First-principles data

Crystal  Space group  Case  Theory  Remark  Result
two adjacent S vacancies on the same face of suspended single-layer 1T-ZrS₂  -  -  rev-vdW-DF2  a shallow level, mostly set by the cell's size; depends on the cell's size; an unsure charge correction; such values missed their lab check  (+/2+) defect level above the top of the valence band 0.62 eV; (+/2+) defect level below the bottom of the conduction band 0.52 eV; charge-state transition energy E(+2/+1) on the absolute vacuum scale -5.97 eV
alpha-Si3N4  P31c  Br on N's site, on the 6c site with 3 Si neighbours at a mean 1.73 Å  DD-RSH-CAM  -  (0/2+) defect level above the top of the valence band 3.78 eV; (0/2+) defect level below the bottom of the conduction band 3.47 eV
zincblende BP  F4̄3m, No. 216  As interstitial (Asᵢ)  r2SCAN with HSE06 band edges  a lower state may be missing; not converged with the cell's size  (0/+) defect level above the top of the valence band 0.64 eV; (0/+) defect level below the bottom of the conduction band 1.32 eV; (−/0) defect level above the top of the valence band 1.28 eV; (−/0) defect level below the bottom of the conduction band 0.68 eV
h-BN  P6₃/mmc, No. 194  P interstitial (Pᵢ)  DD-RSH-CAM  a lower state may be missing; this method missed its lab check  (2+/3+) defect level above the top of the valence band 1.11 eV; (2+/3+) defect level below the bottom of the conduction band 5.62 eV; (+/2+) defect level above the top of the valence band 1.37 eV; (+/2+) defect level below the bottom of the conduction band 5.36 eV; (0/+) defect level above the top of the valence band 2.56 eV; (0/+) defect level below the bottom of the conduction band 4.17 eV
4H-SiC  -  Si-site Cu (Cu(Si)), site 2b, first coordination shell 4 × C, average site–C distance 1.89 Å  G0W0@r2SCAN + r2SCAN relaxation energies  less sure for a partly filled d or f shell; an unsure finite-size correction; the host's gap may be too narrow; not converged with the cell's size; not checked against measurements  (3−/2−) defect level above the top of the valence band 2.95 eV
monoclinic ordered Ga₀.₁₂₅Al₀.₈₇₅N  Cm, No. 8  Co interstitial (Coᵢ), ordered phase of the alloy  r2SCAN with HSE06 band edges  a lower state may be missing; less sure for a partly filled d or f shell; the host's gap may be too narrow  (+/2+) defect level above the top of the valence band 1.32 eV; (+/2+) defect level below the bottom of the conduction band 3.91 eV; (0/+) defect level above the top of the valence band 3.80 eV; (0/+) defect level below the bottom of the conduction band 1.43 eV; (−/0) defect level above the top of the valence band 4.29 eV; (−/0) defect level below the bottom of the conduction band 0.94 eV
ferroelectric LiTaO₃  -  Li-site Cu (Cu(Li))  r2SCAN with HSE06 band edges  less sure for a partly filled d or f shell; the host's gap is unsure; this method missed its lab check  (+/2+) defect level above the top of the valence band 1.94 eV; (+/2+) defect level below the bottom of the conduction band 3.49 eV; (0/+) defect level above the top of the valence band 2.94 eV; (0/+) defect level below the bottom of the conduction band 2.50 eV
In_Mo in free-standing monolayer 2H-MoTe₂  -  -  rev-vdW-DF2  its spin or shape changed in this method; such values missed their lab check  (−/0) defect level above the top of the valence band 0.65 eV; (−/0) defect level below the bottom of the conduction band 0.45 eV; charge-state transition energy E(0/-1) on the absolute vacuum scale -4.43 eV; (2−/−) defect level above the top of the valence band 1.27 eV; (2−/−) defect level below the bottom of the conduction band -0.16 eV; charge-state transition energy E(-1/-2) on the absolute vacuum scale -3.81 eV
Co interstitial in a-SiO₂  -  averaged over the lowest-energy site in each cell  r2SCAN  not checked against measurements; a learned potential made the glass; charge or spin leaves the guest in some cells; inside a band  (2+/3+) defect level above the top of the valence band -1.15 eV
Ge-I  -  Ge vacancy (v(Ge)), total magnetic moment 0 μB for q = 0 and 1 μB for q = -1  DD-r2SCAN  the spin is unsure; depends on the cell's size  (−/0) defect level above the top of the valence band 0.21 eV; (−/0) defect level below the bottom of the conduction band 0.50 eV
bixbyite Sc₂O₃  -  Cl interstitial (Clᵢ)  r2SCAN with HSE06 band edges  a lower state may be missing; the host's gap may be too narrow  (−/+) defect level above the top of the valence band 1.86 eV; (−/+) defect level below the bottom of the conduction band 3.83 eV
an extra Sr atom in organosilicate glass (SiCOH) with two methyl groups to three Si  -  mean over cells' lowest sites  DD-PBE0 on r2SCAN geometries  not checked against measurements; the glass is a bond-switching model  (0/2+) defect level above the top of the valence band 6.33 eV
GeSi3  P-4m2  Re on Ge's site, an ordered alloy  G0W0@r2SCAN + r2SCAN relaxation energies  spin-orbit coupling matters here, and is left out; less sure for a partly filled d or f shell; not converged with the cell's size; not checked against measurements  (−/0) defect level above the top of the valence band 0.38 eV
rutile TiO₂  P4₂/mnm, No. 136  Ru interstitial (Ruᵢ)  HSE06  a lower state may be missing; less sure for a partly filled d or f shell; the host's gap is unsure; this method missed its lab check  (4+/5+) defect level above the top of the valence band 1.32 eV; (4+/5+) defect level below the bottom of the conduction band 2.08 eV; (+/2+) defect level above the top of the valence band 3.27 eV; (+/2+) defect level below the bottom of the conduction band 0.14 eV
monoclinic ZrO₂  P2₁/c, No. 14  Zr-site Ru (Ru(Zr))  DD-RSH-CAM  not converged with the cell's size; less sure for a partly filled d or f shell  (+/3+) defect level above the top of the valence band 0.82 eV; (+/3+) defect level below the bottom of the conduction band 5.47 eV
cubic ordered In₀.₇₅Al₀.₂₅As  P4̄3m, No. 215  C interstitial (Cᵢ), ordered phase of the alloy  r2SCAN+rVV10 with HSE06 band edges  a charge may not be stable; a lower state may be missing; spin-orbit coupling matters here, and is left out  (+/2+) defect level above the top of the valence band 0.12 eV; (+/2+) defect level below the bottom of the conduction band 0.91 eV
2H-MoS₂  P6₃/mmc, No. 194  Ag interstitial (Agᵢ)  HSE06  a lower state may be missing; a less sure level; may be too deep; less sure for a partly filled d or f shell; this method missed its lab check  (0/+) defect level above the top of the valence band 1.30 eV; (0/+) defect level below the bottom of the conduction band 0.15 eV
Dy2O3  Ia-3  interstitial N  r2SCAN with HSE06 band edges  a lower state may be missing; the host's gap may be too narrow; 4f levels left out  (2+/3+) defect level above the top of the valence band 0.74 eV; (2+/3+) defect level below the bottom of the conduction band 4.71 eV; (0/2+) defect level above the top of the valence band 1.87 eV; (0/2+) defect level below the bottom of the conduction band 3.58 eV; (−/0) defect level above the top of the valence band 2.91 eV; (−/0) defect level below the bottom of the conduction band 2.54 eV
ferroelectric orthorhombic HfO₂  -  vacancy–Al complex (v(O)–Al(Hf)), lowest formation energy configuration for each q  DD-r2SCAN  not checked against measurements  (−/0) defect level above the top of the valence band 4.91 eV; pressure coefficient of ε(0/-1) − EV 7 meV/GPa; pressure coefficient of the (0/-1) transition level relative to the conduction band, as depth below the CBM 4 meV/GPa
Co adatom on free-standing monolayer 2H-WS₂  -  -  rev-vdW-DF2  such values missed their lab check  (0/+) defect level above the top of the valence band 0.30 eV; (0/+) defect level below the bottom of the conduction band 1.56 eV; charge-state transition energy E(+1/0) on the absolute vacuum scale -5.62 eV; (−/0) defect level above the top of the valence band 1.37 eV; (−/0) defect level below the bottom of the conduction band 0.49 eV; charge-state transition energy E(0/-1) on the absolute vacuum scale -4.56 eV
B-Ta2O5  C2/c  Ce on Ta's site  HSE06  less sure for a partly filled d or f shell; the host's gap is unsure; not checked against measurements  (−/+) defect level above the top of the valence band 1.03 eV; (−/+) defect level below the bottom of the conduction band 3.73 eV; (2−/−) defect level above the top of the valence band 3.71 eV; (2−/−) defect level below the bottom of the conduction band 1.05 eV
Cu interstitial in a-La₂O₃  -  averaged over the lowest-energy site in each cell  HSE06 on r2SCAN geometries  not checked against measurements; a learned potential made the glass  (+/2+) defect level above the top of the valence band 1.13 eV
normal spinel MgAl₂O₄  -  Mg-site Co (Co(Mg))  DD-RSH-CAM  less sure for a partly filled d or f shell; a charge may not be stable; the host's gap may be too wide; this method missed its lab check  (−/0) defect level above the top of the valence band 9.19 eV; (−/0) defect level below the bottom of the conduction band 0.05 eV
zinc-blende CdS  F-43m  interstitial Cr  HSE06  a lower state may be missing; less sure for a partly filled d or f shell; this method missed its lab check  (+/2+) defect level above the top of the valence band 1.12 eV; (+/2+) defect level below the bottom of the conduction band 0.99 eV